Computed values

Crystal, Symmetry, System, Method, Remark, Result, experimental value
In₅P₂As₂Sb (100) surface, I4̄m2, 8.6 Å thin film, LDA, -, average nearest-neighbor distance ⟨dNN⟩ 2.569 Å; slab thickness d between the centres of the outermost atoms 7.631 Å; minimum atomic pair distance r_min 2.494 Å, -
Hg₂Zn₃S₄Se (010) surface, Imm2, 4.0 Å thin film, HSE, -, computed smallest direct gap 2.442 eV, -
Ga5AlSiAs5, R3, close pair, PBE+D3(BJ), -, computed gap between the highest occupied and lowest unoccupied levels 0.000 eV, -
Al₃PAs₂, I4̄m2, "neutral point defect V_P, simulation box of 30 atoms", MS2, -, total spin magnetic moment of the cell 1 μ_B; largest single-site spin moment (m_max) 0.046 μ_B, -
rock-salt SrTe (110) surface, -, 9.5 Å thin film, PW91, doubtful: it includes the strain energy of another functional's geometry, surface energy 0.6 J m⁻², -
Al₂NP (112̄0) surface, R3m, 5.2 Å thin film, PW91, -, surface energy 0.9 J m⁻², -
TaNbP₂ (010) surface, Pc, 14.1 Å thin film, r²SCAN, -, surface energy 2.4 J m⁻², -
Cd₂MgZnS₃Te, Pm, "neutral point defect V_S (next to 1 Cd, 2 Mg and 1 Zn), relative to the pure elements, supercell of 32 atoms", PET-OMat-S (machine-learned potential), -, energy of formation 3.3 eV, -
Cu₂TlTe₂, I4/mmm, "neutral point defect Cuᵢ, relative to the pure elements, supercell of 25 atoms", r²SCAN, -, energy of formation 0.4 eV, -
MgZnO₂, P4/mmm, -, GGA-PBEsol, -, length of lattice vector a 3.004 Å; unit-cell parameter c 4.238 Å, -
RuCu, R-3m, -, AM05, -, cell volume per atom 13 Å^3/atom, -
K₂La₂Si₃CO₁₂, Pm, -, GGA-PBEsol, -, conduction-band effective mass 0.70 m_e, -
Hf₅CN₄, I4/m, -, GGA-PBE, -, electronic DOS in a window of about ±0.4 eV centered on the Fermi energy 0.278 states/eV per atom, -
InAl₂PAs₂ (100) surface, I4̄m2, 4.1 Å thin film, HSE06@PBE, -, computed smallest direct gap 2.405 eV, -
CsCl-type CsBr (110) surface, Pm3̄m, 12.0 Å thin film, PBE+D3(BJ), -, EA 1.1 eV, -
AgNO₂, Imm2, "two-dimensional crystal, layer count 2", r2SCAN+D3(BJ), -, average nearest-neighbor distance ⟨dNN⟩ 1.469 Å; vertical distance between the top and bottom atoms 5.869 Å; mean spacing of neighbouring layers 3.503 Å, -
Y₂ScInN₄, R3̄m, -, GGA-PBEsol, without LO-TO splitting, highest phonon wavenumber at q = 0 (without LO–TO splitting) 581 cm-1, -
In3GaAl2N6, P3m1, "C substituting for N (site 4 of 6), 1 in 18", GGA-PBEsol, doubtful, total spin magnetic moment of the cell 0.120 μ_B; largest single-site spin moment (m_max) 0.035 μ_B, -
BaAg2HfO4, C2/m, -, MACE-MPA-0 (machine-learned potential), -, E_f -2.1 eV atom⁻¹, -
Sc5AlN6, C2/m, -, PET-OMAD-S (machine-learned potential), -, E_f -1.9 eV atom⁻¹, -
W₃MoSi₈, P2/m, -, GGA-PBE, -, length of lattice vector a 4.546 Å; b lattice parameter 4.561 Å; unit-cell parameter c 7.891 Å, -
Bi2Sb4Te9, C2/m, "sheet, 1 layer", LDA, -, EA 4.3 eV, -
fcc Pd (001) surface, -, 9.8 Å thin film, GGA-PBE, doubtful: it includes the strain energy of another functional's geometry, surface energy 1.6 J m⁻², "Pd (fcc, Fm-3m): mean surface energy 2.1 J/m²"
alpha-PbO2-type GeO₂ (010) surface, Pbcn, 5.4 Å thin film, WC, -, EA 6.1 eV, -